DFT results

compound	symmetry	case	functional	result
HfNbV₂O₈	P2	-	PET-OMat-S (machine-learned potential)	min. optical phonon freq. at Γ (imag. as negative) -117.5 cm⁻¹
elemental phosphorus	-	2D slab, +0.8% biaxial strain in its plane	revPBE	min. optical phonon freq. at Γ (imag. as negative) 148.2 cm⁻¹
SnBi	I-4m2	+1.2% biaxial strain in the (100) plane	r²SCAN	min. optical phonon freq. at Γ (imag. as negative) 42.59 cm⁻¹
NaCrSe2	R-3m	+3% shear strain between [0001] and [1-100]	PET-OMat-S (machine-learned potential)	min. optical phonon freq. at Γ (imag. as negative) 102.6 cm⁻¹
Ba₂SrZr₃O₉	P4/mmm	-	PBE	min. optical phonon freq. at Γ (imag. as negative) -42.83 cm⁻¹
RbLaHf₂O₆	P4/mmm	-	PBE	min. optical phonon freq. at Γ (imag. as negative) -69.67 cm⁻¹
cubic MgPb₂TeO₆	-	-0.75% biaxial strain in the (001) plane	PET-OMAD-S (machine-learned potential)	min. optical phonon freq. at Γ (imag. as negative) -147.3 cm⁻¹
CsRbW₄N₁₂	F4̄3m	-	PET-OMAD-S (machine-learned potential)	min. optical phonon freq. at Γ (imag. as negative) -223.4 cm⁻¹
GeSi₅N₈	I4̄	+1.5% biaxial strain in the (100) plane	PBEsol	min. optical phonon freq. at Γ (imag. as negative) 219.7 cm⁻¹; one-third of the trace of the high-frequency dielectric tensor 4.948; mean long-wavelength refractive index 2.224
PbMgSeTe	R3m	-	PET-OMat-S (machine-learned potential)	min. optical phonon freq. at Γ (imag. as negative) 58.11 cm⁻¹
TaHf₂C₃	P3̄m1	-	PBEsol	min. optical phonon freq. at Γ (imag. as negative) 107.1 cm⁻¹
K₂Sb₂ZrS₆	P3̄	-	PBEsol	min. optical phonon freq. at Γ (imag. as negative) 63.77 cm⁻¹